Computed values

Mo(110) (clean surface), ordered monolayer of the thiol C8H18S (R-SH → RS* + ½ H2, R = octyl), surface density 4.09 molecules per nm², 2 in each cell / optB88-vdW on rev-vdW-DF2 geometries (remark: this kind of calculation missed its lab check; such changes were mostly too negative; noisy by about 0.05 eV) / change in work function on coating: -1.92 eV
pristine (-111) facet of monoclinic-phase HfO2, ordered monolayer of the amine C8H19N (R-NH2 → RNH2*, R = octyl), surface density 2.29 molecules per nm², 1 in each cell / BEEF-vdW on rev-vdW-DF2 geometries (remark: this kind of calculation missed its lab check; such changes were mostly too negative) / change in work function on coating (the step in the vacuum level, with no band bending): -1.50 eV
hydroxylated α-Al2O3(0001), with 15.3 bridging OH per nm², ordered monolayer of the aminosilane C6H17NSi (O-H* + R-SiMe2(NMe2) → O-SiMe2R* + HNMe2, R = ethyl), 3.41 molecules per nm², 2 per cell / r²SCAN+rVV10 on rev-vdW-DF2 geometries (remark: this kind of calculation missed its lab check; such changes were mostly too negative) / change in work function on coating (the step in the vacuum level, with no band bending): 0.56 eV
Co(0001) (clean surface), ordered monolayer of the amine C18H39N (R-NH2 → RNH2*, R = octadecyl), surface density 3.81 molecules per nm², 1 in each cell / r²SCAN+rVV10 on rev-vdW-DF2 geometries (remark: this kind of calculation missed its lab check; such changes were mostly too negative) / change in work function on coating: -2.66 eV
W(110) (clean surface), ordered monolayer of the phosphonic acid C18H39O3P (R-PO(OH)2 → RPO3* + H2, R = octadecyl), surface density 4.04 molecules per nm², 2 in each cell / optB88-vdW on rev-vdW-DF2 geometries (remark: this kind of calculation missed its lab check; such changes were mostly too negative; noisy by about 0.05 eV) / change in work function on coating: -1.66 eV
bare Cu(100), ordered monolayer of the thiol C12H23F3S (R-SH → RS* + ½ H2, R = 12,12,12-trifluorododecyl), 4.51 molecules per nm², 2 per cell / optB88-vdW on rev-vdW-DF2 geometries (remark: this kind of calculation missed its lab check; without the metal adatoms that real thiolates bind; such changes were mostly too negative; noisy by about 0.05 eV) / change in work function on coating: 0.27 eV
bare (100)-oriented TiN surface, ordered monolayer of the amine C18H39N (R-NH2 → RNH2*, R = octadecyl), surface density 3.74 molecules per nm², 1 in each cell / BEEF-vdW on rev-vdW-DF2 geometries (remark: this kind of calculation missed its lab check; such changes were mostly too negative) / change in work function on coating: -1.47 eV
clean anatase TiO2(101) surface, ordered monolayer of the thiol C12H26S (R-SH → RS* + H*, R = dodecyl, H* on a surface anion), surface density 2.58 molecules per nm², 1 in each cell / optB88-vdW on rev-vdW-DF2 geometries (remark: this kind of calculation missed its lab check; such changes were mostly too negative; protons moved, so the layer isn't quite the equation's product) / change in work function on coating (the step in the vacuum level, with no band bending): -1.25 eV